Simulation summary

GGA-PBEsol predicts that the Cu monomer on Ta(110) with a quarter of the first-layer atoms replaced by Ti (remark: the added element's arrangement is assumed) has a distance to the nearest Ta atom (at its lowest site) of 2.56 Å, a height above the clean surface's outermost atom (at its lowest site) of 1.86 Å, a Bader charge (at its lowest site) of -0.46 e and a magnitude of its Hirshfeld spin moment (at its lowest site) of 0.00 μB.
PBEsol ΔSCF on r2SCAN+rVV10 geometries predicts that a C atom (bonded to H and 2 C) of gaseous trifluoroacetylacetone (enol) (Htfac) (isolated molecule) has a core-level C 1s binding energy (from the vacuum level, calibrated to one measured line) of 290.99 eV and a core-level C 1s binding-energy shift (relative to C bonded to 4 H in gaseous CH4) of 0.15 eV.
r2SCAN on r2SCAN+rVV10 geometries gives 2H-WS2 (P63/mmc) with N on 6.25% of the S sites (2.3×10²¹ cm⁻³) (bulk layered crystal, periodic array of neutral dopants, at the undoped r2SCAN+rVV10 lattice, no spin-orbit coupling) (remark: not checked against measurements; its carriers are neither clearly free nor bound; the valence band edge is ill-defined) a shift on doping of the lowest level into which the valence band edge splits of -0.541 eV, a spectral weight of the lowest level into which the valence band edge splits of 40 %, a shift on doping of the second-lowest level into which the valence band edge splits of 0.770 eV and a spectral weight of the second-lowest level into which the valence band edge splits of 52 %.
harmonic transition-state theory on r2SCAN+rVV10//rev-vdW-DF2 predicts that the reaction Ir(cyclo[CCH2CH2CHCHCH2CH2CH])(Cp)* → Ir(Cp)* + cyclo[CCH2CH2CHCHCH2CH2CH]* on Ir(111) (remark: the same calculation in rev-vdW-DF2 missed its lab check on barriers; no saddle was found on the path) has a log10 of the forward rate constant in s⁻¹ (200 °C) of -1.0, a log10 of the forward rate constant in s⁻¹ (300 °C) of 1.8, a log10 of the forward rate constant in s⁻¹ (400 °C) of 3.7 and a log10 of the backward rate constant in s⁻¹ (300 °C, per site at unit coverages) of 0.9.
transition-state theory on ωB97M-V//r2SCAN+rVV10 gives the reaction O-H* + HfCp(NMe2)3 → O-Hf(C5H5)(NMe2)2* + HNMe2 (HfCp(NMe2)3 = (cyclopentadienyl)tris(dimethylamido)hafnium) at a full inhibitor layer of aniline (bound by aniline + OH* → C6H6N* + H2O; 4.2 per nm²) on amorphous HfO2 with 6.7 OH per nm² (1.19 nm² cell, gas at 10 Pa) (remark: not checked against measurements; a surface atom is drawn up, over an unknown barrier; an unconfirmed saddle; one patch of a glass that a learned potential made; with estimated vibrations) a Arrhenius activation energy of the reaction from the adsorbed state (250 °C) of 2.31 eV, a log10 of the rate constant of the reaction from the adsorbed state in s⁻¹ (250 °C) of -14.1 and a log10 of the reaction probability per collision (250 °C) of -26.2.
PBE0-D3(BJ)//ωB97X-D3(BJ) gives e + ICN → I + CN+ + 2e (dissociative ionization, gas phase) (parent molecule: cyanogen iodide) a thermochemical threshold energy at 0 K of 17.39 eV.
r2SCAN-D4//ωB97X-D3(BJ) gives the gas-phase dissociative electron attachment e⁻ + Sn(iPr) → Sn + iPr⁻ (remark: not checked against measurements; an atom's spin-orbit lowering may be too small) a thermochemical threshold energy at 0 K of 2.10 eV.
RPBE predicts that the Σ77 (645)[11-2] symmetric tilt grain boundary in fcc Rh (remark: not checked against measurements) has a work of separation of 2.86 J/m².
transition-state theory on rev-vdW-DF2//r2SCAN+rVV10 predicts that the reaction [C6H6N]* + MoO2Cl2 → Cl* + [C6H6N]MoO2Cl at a full inhibitor layer of aniline (bound by aniline + OH* → C6H6N* + H2O; 3.4 per nm²), less one molecule per cell, on amorphous SiO2 with 4.1 OH per nm² (1.45 nm² cell, gas at 10 Pa) (remark: not checked against measurements; one patch of a glass that a learned potential made; the slab has a lower form; with estimated vibrations) has a log10 of the net rate per site in s⁻¹, ignoring competing reactions (250 °C) of -10.4, a log10 of the net rate per site in s⁻¹, ignoring competing reactions (400 °C) of -8.2 and a log10 of the net rate per site in s⁻¹, ignoring competing reactions (550 °C) of -6.7.
scalar-relativistic r2SCAN predicts that the isolated neutral Ag–Te diatomic system (lowest-lying state found, taken as positive with the positive pole at Te) has a dipole moment (0.8 Å apart) of 1.22 D, a dipole moment (0.9 Å apart) of -5.31 D, a dipole moment (1 Å apart) of 1.22 D, a dipole moment (1.1 Å apart) of 0.48 D, a dipole moment (1.2 Å apart) of -0.20 D and a dipole moment (1.3 Å apart) of -0.90 D.
r2SCAN + transition-state theory with r2SCAN vibrations gives Pd_i in PdSi (space group Pnma) (remark: this method missed its lab check on diffusion in compounds) a log10 of the defect's own diffusion coefficient in cm²/s at 300 °C (along a) of -15.1.
B2GP-PLYP-D3(BJ)//ωB97X-D3(BJ) predicts that the gas-phase ion-pair formation e⁻ + Ir(MeCp)(C2H4)2 → Ir(C2H4)2⁺ + MeCp⁻ + e⁻ (remark: not checked against measurements; a ground state's spin is unsure) has a thermochemical threshold energy at 0 K of 9.82 eV.
RPBE gives Cu (space group Fm-3m) (under uniaxial compression along [111], all other stress components relaxed) (remark: past the first instability in r2SCAN) a true compressive stress (at 14% compressive strain) of 23.5 GPa, a true compressive stress (at 16% compressive strain) of 24.1 GPa, a true compressive stress (at 18% compressive strain) of 23.6 GPa and a true compressive stress (at 20% compressive strain) of 22.1 GPa.
CCSD(T)//ωB97X-D3(BJ) gives the process V(O)H3(g) + e⁻ → V(O)H2(g) + H⁺(g) + 2e⁻ (remark: not checked against measurements; some of this molecule's thresholds have a large triples correction) a thermochemical threshold energy at 0 K of 15.87 eV.
HSE predicts that an oxygen vacancy in an O-rich W(110)/m-HfO2(010)/W(110) stack (5.6 additional O per nm²) (in m-HfO2, 9.0 Å from the outermost atomic plane of the electrode at interface 1, coordinated by 3 Hf, 9.4×10¹³ cm⁻²) (remark: one site in one model; not checked against measurements) has a formation energy at the electrode's Fermi level (against O2 molecules) of 6.57 eV, a scavenging energy to move this site's O into the electrode (negative if favourable) (between the electrode's inner atoms) of 7.13 eV and an energy to move this site's O to the nearer interface (negative if favourable) of 2.78 eV.
harmonic transition-state theory on optB88-vdW//rev-vdW-DF2 gives RhH(PF3)(a) → RhH(a) + PF3(a), RhAl(110), Al/Rh termination (remark: the same calculation in rev-vdW-DF2 missed its lab check on barriers; the barrier may be too low, as DFT didn't follow the whole path; an earlier saddle may be higher) a log10 of the forward rate constant in s⁻¹ (200 °C) of 2.4, a log10 of the forward rate constant in s⁻¹ (300 °C) of 4.2, a log10 of the forward rate constant in s⁻¹ (400 °C) of 5.5 and a log10 of the backward rate constant in s⁻¹ (300 °C, per site at unit coverages) of 6.8.
PBE0-D3(BJ)//ωB97X-D3(BJ) gives the reaction FeF2(g) + e⁻ → FeF⁻(g) + F(g) (remark: not checked against measurements) a thermochemical threshold energy at 0 K of 4.28 eV.
transition-state theory on optB88-vdW//r2SCAN+rVV10 predicts that the reaction C3H10NSi* + H2 → C3H11NSi + H* at a full inhibitor layer of hexamethyldisilazane (bound by SiMe3(NHSiMe3) → SiC3H10N* + SiC3H9*; 1.3 per nm²) on clean Mo(110) surface (1.54 nm² supercell, gas pressure 10 Pa) (remark: r2SCAN+rVV10 missed its lab check on layers' densities and losses; a barrierless path may exist; a higher saddle may lie on the way) has a log10 of the reverse rate constant in s⁻¹ (250 °C) of 7.8 and a log10 of the reaction probability per collision (250 °C) of -7.8.
ωB97X-D3(BJ) predicts that the gas-phase reaction HfCpCl3 + SiH(OSiH3)3 → Hf(Si(OSiH3)3)CpCl2 + HCl (second reactant: a molecular model of a hydride; surface modeled: silica) has a reaction entropy at 298 K and 1 bar of -37.1 J/(mol K) and a zero-point contribution to the reaction enthalpy of -7.6 kJ/mol.
B2GP-PLYP-D3(BJ)//ωB97X-D3(BJ) gives the gas-phase dissociative electron attachment e⁻ + Ru(allyl)2(CO)2 → Ru(allyl)(CO)2⁻ + allyl (remark: not checked against measurements) a thermochemical threshold energy at 0 K of 0.50 eV.
r²SCAN predicts that an extra zinc atom in amorphous SiOₓ where x = 1.5 (averaged over the lowest-energy site in each cell) (remark: not checked against measurements; the glass is a bond-switching model) has a transition level above valence band (+2/0) of 0.41 eV.
r2SCAN+rVV10 predicts that the reaction SiH2(g) → SiH2* (addition to dangling bonds; the Si atom bridges the two sites) at the two atoms of the upper terrace's last dimer (bare Si and bare Si) on otherwise H-covered Si(001)-2×1 with rebonded SB steps (4.73 nm² cell) (remark: this method missed its lab check on barriers; no saddle was found) has an activation barrier (from the start of the path) of 0.00 eV.
r2SCAN+rVV10 predicts that a surface O atom (bonded to 2 Al, and to Zn of the adsorbate; accepting an H bond from O; 0.1 Å below the adsorbate-free surface's top heavy atom) beside the adsorbed product of the step O-H* + ZnEt2 → O-ZnEt* + C2H6 on surface-hydroxylated (0001) α-Al2O3 (areal density of bridging OH = 15.3 nm⁻²) (surface coverage 0.73 nm⁻²) (remark: the product may have lower forms) has a shortest bond length O-Al of 1.77 Å, a longest bond length O-Al of 1.87 Å, a bond length O-Zn (to the adsorbate) of 1.85 Å and a hydrogen-bond length from H to its acceptor (accepted from O) of 2.04 Å.
r2SCAN with HSE06 band edges predicts that Y_La in hexagonal La2O3 (space group P-3m1) has a lowest stable charge of 0.00 e.